Calculated properties

Substitutional Cl on the C site in 4H-carborundum (4H polytype, hexagonal (h) C site, charge -1, no free-carrier scattering, 1e20 defects/cm³, averaged over directions) was studied in r2SCAN + T-matrix and Boltzmann transport (remark: this method missed its lab check on dopants that give free carriers; the defect's scattering is probably a little low), where its relative reduction in κ$_{ph}$ (300 K) equals 50 % and its increase in thermal resistivity at 300 K equals 2.3 m K/kW.